DFT results

DFT (r2SCAN) predicts that the tin-vacancy pair ($\mathrm{Sn_{Si}}$–$\mathrm{V_{Si}}$) in low quartz (silica) (net spin moment: 1 μB for charge -1, 0 μB for charge -2, metastable defect configuration for charge -2) (remark: the same atoms are lower as another defect; it has rearranged away from the named sites) has a configuration-coordinate difference ΔQ between the q = -1 and q = -2 equilibrium geometries of 8.65 amu^½ Å and a largest atomic displacement between the -1 and -2 charge states of 1.10 Å.
hybrid DFT (HSE06) gives the zinc-carbon pair ($\mathrm{Zn_{Si}}$–$\mathrm{C_{i}}$) in diamond cubic silicon (net spin moment: 0 μB for charge 0, 1 μB for charge -1, metastable defect configuration for charge -1) (remark: it has rearranged away from the named sites; the same atoms are lower as another defect; one charge would lose its carrier to a band) a configuration-coordinate difference ΔQ between the q = 0 and q = -1 equilibrium geometries of 2.81 amu^½ Å and a largest atomic displacement between the 0 and -1 charge states of 0.29 Å.
DD-r²SCAN gives the nitrogen-nitrogen pair ($\mathrm{N_{O}}$–$\mathrm{N_{O}}$) in baddeleyite-type hafnia (first O site 4-coordinate by Hf, mean 2.20 Å, second O site 4-coordinate by Hf, mean 2.20 Å, spin-only moments 1 μB (charge -1) and 0 μB (charge -2), charge -2 in a higher-lying local minimum) (remark: one charge is never the lowest (negative U); the pair isn't bound at some charges) a configuration-coordinate difference ΔQ between the q = -1 and q = -2 equilibrium geometries of 2.89 amu^½ Å and a largest atomic displacement between the -1 and -2 charge states of 0.11 Å.
HISS gives a sodium atom occupying a gallium lattice site ($\mathrm{Na_{Ga}}$) in beta-gallium(III) oxide (C2/m) (Ga site type: 6 × O at mean 2.00 Å, spin polarization 1 μB at q = -1 and 0 μB at q = -2) a configuration-coordinate difference ΔQ between the q = -1 and q = -2 equilibrium geometries of 2.83 amu^½ Å and a largest atomic displacement between the -1 and -2 charge states of 0.21 Å.
DFT (r2SCAN) gives the magnesium-nitrogen pair ($\mathrm{Mg_{Zn}}$–$\mathrm{N_{O}}$) in IGZO (P2/m) (cation-ordered structure, O site coordinated by 2 Ga + 2 Zn, average distance 2.03 Å, total magnetic moment 1 μB for q = +2 and 0 μB for q = +1, metastable configuration for q = +2) (remark: one charge is never the lowest (negative U); the pair isn't bound at some charges) a configuration-coordinate difference ΔQ between the q = +2 and q = +1 equilibrium geometries of 2.68 amu^½ Å and a largest atomic displacement between the +2 and +1 charge states of 0.19 Å.
HISS predicts that an antimony atom occupying a zinc lattice site ($\mathrm{Sb_{Zn}}$) in sphalerite zinc telluride (total magnetization (μB): 1 for q = +2, 0 for q = +1) has a configuration-coordinate difference ΔQ between the q = +2 and q = +1 equilibrium geometries of 2.46 amu^½ Å and a largest atomic displacement between the +2 and +1 charge states of 0.09 Å.
hybrid DFT (HSE06) predicts that interstitial hydrogen near the interface of an Al$_2$O$_3$ layer on In-terminated InAs(001) (2.0 Å into the InAs from interface 2, the lower cation-terminated (001) face of InAs against Al2O3, bonded to 1 As at charge +1, bonded to 1 In at charge -1) (remark: one site in one model; one charge is only metastable; includes a wider rearrangement of the stack; not converged with the cell's size; this method missed its lab check; includes rebonding) has a configuration-coordinate difference ΔQ between the +1 and -1 charge states of 17.4 amu^½ Å.
hybrid DFT (HSE06) predicts that an oxygen vacancy ($\mathrm{V_{O}}$) in rhombohedral LAO (R$\bar{3}$c) (total magnetization (μB): 0 for q = +2, 1 for q = +1) has a configuration-coordinate difference ΔQ between the q = +2 and q = +1 equilibrium geometries of 3.02 amu^½ Å and a largest atomic displacement between the +2 and +1 charge states of 0.15 Å.
DFT (r2SCAN) gives Mg on Al's site next to a vacancy of Al in wurtzite AlN (P63mc) (net spin 1 μB at charge +1 and 2 μB at charge 0, in a metastable form at charge 0) (remark: one charge is never the lowest (negative U); the same atoms are lower as another defect; the spin is unsure; may be a broken-symmetry spin state; one charge would lose its carrier to a band) a configuration-coordinate difference ΔQ between the q = +1 and q = 0 equilibrium geometries of 0.94 amu^½ Å and a largest atomic displacement between the +1 and 0 charge states of 0.08 Å.
hybrid DFT (HSE06) predicts that interstitial O atom in the vicinity of the a-Hf$_{0.5}$Zr$_{0.5}$O$_2$/a-SiO$_2$ interface (site in a-Hf$_{0.5}$Zr$_{0.5}$O$_2$ at 1.2 Å from interface no. 1, coordinated by 3 Zr in the +1 state and by 3 Zr in the -2 state) (remark: one site in one model; includes a wider rearrangement of the stack; the defect moves or rebonds away from this site; not converged with the cell's size; this method missed its lab check; includes rebonding) has a configuration-coordinate difference ΔQ between the 0 and -2 charge states of 11.1 amu^½ Å.
DFT (r2SCAN) gives the vacancy-hydrogen pair ($\mathrm{V_{O}}$–$\mathrm{H_{i}}$) in ordered Hf$_{0.5}$Zr$_{0.5}$O$_2$ (Pc) (on the O sublattice with 1 Hf and 2 Zr neighbours, average bond length 2.11 Å, total magnetization 0 μB for q = +1 and 1 μB for q = 0) (remark: one charge is never the lowest (negative U)) a configuration-coordinate difference ΔQ between the q = +1 and q = 0 equilibrium geometries of 2.12 amu^½ Å and a largest atomic displacement between the +1 and 0 charge states of 0.20 Å.
DD-r²SCAN gives the carbon-vacancy pair ($\mathrm{C_{N}}$–$\mathrm{V_{N}}$) in beta-silicon nitride (first N site 3-coordinate by Si, mean 1.73 Å, second N site 3-coordinate by Si, mean 1.74 Å, spin-only moments 1 μB (charge -1) and 0 μB (charge -2), charge -2 in a higher-lying local minimum) (remark: the pair isn't bound at some charges) a configuration-coordinate difference ΔQ between the q = -1 and q = -2 equilibrium geometries of 2.54 amu^½ Å and a largest atomic displacement between the -1 and -2 charge states of 0.35 Å.